DFT results

formula & system & method & remark & result \\
\hline
polar o-phase (Pca21) ZrO$_{2}$ (101) film with 8 layers of metal ions and vacuum on both sides & polar direction c, 37 Å² surface cell with 1 H⁺ attached to the negative face and 1 Cl⁻ to the positive face & r2SCAN+rVV10 & not checked against measurements & cation layer 7–8 spacing change vs. bulk (layer 1 at the positive polar face) -10.6 % \\
a free-standing (-111) film of 8 cation layers cut from monoclinic (P21/c) Hf0.5Zr0.5O2 & Hf and Zr in alternate planes, bare & r2SCAN+rVV10 & this method missed its lab check & cation interlayer relaxation Δd_7,8 vs. bulk (counted from the higher-E$_{vac}$ surface) 0.6 % \\
a free-standing (-101) film of 8 cation layers cut from monoclinic (P21/c) HfO2 & with 1 NH3 taken up on each face per 35 Å² cell & r2SCAN+rVV10 & not checked against measurements; sensitive to the arrangement of H & cation interlayer relaxation Δd_7,8 vs. bulk (counted from the higher-E$_{vac}$ surface) -5.9 % \\